Simulation summary

Calculations on In2Al4N5P [P3m1] with HSE06 yield a calculated band-gap energy of 0.00 eV.

With r²SCAN+D3(BJ), we obtain for a sheet of CdCl2 a calculated band-gap energy of 4.69 eV.

Calculations on U2BiN2 [I4/mmm] (+0.8% biaxial strain in the (001) plane) with HSE06 yield a calculated band-gap energy of 0.00 eV.

Calculations on Cu<sub>3</sub>AuS<sub>2</sub> (copper gold sulfide) [R32] (+4.5% strain applied along the [0001] axis) with LDA yield a calculated band-gap energy of 1.11 eV.

With sX-LDA, we obtain for La<sub>3</sub>CuPbS<sub>7</sub> (lanthanum copper lead sulfide) [P6<sub>3</sub>] a calculated band-gap energy of 1.68 eV.

Calculations on HfSnS<sub>2</sub>Te<sub>2</sub> [P-3m1] with r²SCAN-L yield a calculated band-gap energy of 0.00 eV.

Calculations on GdVO4 [P2/c] (on the lattice of GdTaO4) with HSE12s yield a calculated band-gap energy of 3.99 eV.

Calculations on VPtS<sub>2</sub>Se<sub>2</sub> [Pm] with r²SCAN+D3(BJ) yield a calculated band-gap energy of 0.15 eV.

Calculations on Sb2Ga2Se3Te3 [R3m] with HSE06+D3(BJ) yield a calculated band-gap energy of 0.00 eV.

With MS-PBEl, we obtain for TiPt<sub>2</sub>S<sub>2</sub>Se<sub>4</sub> [P3m1] (under 1 GPa) a calculated band-gap energy of 0.00 eV.

Calculations on C<sub>7</sub>H<sub>6</sub>N<sub>4</sub>Se<sub>3</sub> [P-1] (same cell size and shape as C<sub>7</sub>H<sub>6</sub>N<sub>4</sub>S<sub>3</sub>) with HSE06+D3 yield a calculated band-gap energy of 2.24 eV.

With AM05, we obtain for cadmium selenide (CdSe) [Fm-3m] (+1.5% strain applied along the [001] axis) a calculated band-gap energy of 0.00 eV. In the lab, unstrained CdSe (phase not stated) shows a band gap of 1.74 eV (bulk material).

With LDA, we obtain for Cd<sub>3</sub>BeS<sub>4</sub> (cadmium beryllium sulfide) [R-3m] (remark: doubtful: the gap is so narrow that the bands may be crossed or inverted) a calculated band-gap energy of 0.11 eV.

With PBEsol, we obtain for MnRu<sub>2</sub>As (manganese ruthenium arsenide) [P4/mmm] (up-up-down magnetic order) a calculated band-gap energy of 0.00 eV.

Calculations on oxygen (O) [Cmme] with DD-r²SCANH yield a calculated band-gap energy of 2.63 eV.

With HSEsol, we obtain for Sc<sub>4</sub>SiGeS<sub>2</sub> [P2/m] a calculated band-gap energy of 0.00 eV.

With GLLB-SC, we obtain for NaLiZnTe<sub>2</sub> (sodium lithium zinc telluride) [P3m1] (+3% equibiaxial strain in (0001)) a calculated band-gap energy of 1.52 eV.

With GW (G0W0@PBEsol), we obtain for Co<sub>8</sub>P<sub>8</sub>Te<sub>5</sub>Se<sub>3</sub> [P1] (-3% equibiaxial strain in (001)) a calculated band-gap energy of 0.84 eV.

With HSEsol, we obtain for Ca<sub>2</sub>Ga<sub>2</sub>O<sub>5</sub> (calcium gallium oxide) [Ima2] (-1% equibiaxial strain in (001)) a calculated band-gap energy of 4.03 eV.

With HSE06, we obtain for HfZrSi<sub>4</sub>C<sub>6</sub> [Cm] a calculated band-gap energy of 1.17 eV.

With HSE06, we obtain for SrFeCr<sub>2</sub>O<sub>8</sub> (strontium iron chromium oxide) [P-3m1] (-1% strain applied along the [11-20] axis) a calculated band-gap energy of 0.00 eV.

With SCAN0, we obtain for Ga<sub>6</sub>TeSe<sub>2</sub>S<sub>3</sub> [P3m1] a calculated band-gap energy of 1.65 eV.

With HSE06, we obtain for stannite-type Cu<sub>2</sub>HgSnSe<sub>4</sub> (-1.2% equibiaxial strain in (001)) a calculated band-gap energy of 0.34 eV. As measured, unstrained Cu2HgSnSe4 (stannite, I-42m) has a band gap of 0.17 eV (300 K, direct).

Calculations on CsLiZrF<sub>6</sub> (cesium lithium zirconium fluoride) [P312] (-3% equibiaxial strain in (0001)) with DSH yield a calculated band-gap energy of 12.92 eV.